DFT results

| Crystal | Space group | Theory | Result |
|---|---|---|---|
| K2GdF5 | Pnma | r2SCAN | bulk modulus 40 GPa |
| MgCr<sub>4</sub>Se<sub>8</sub> | F-43m | r2SCAN | formation energy -0.83 eV/atom |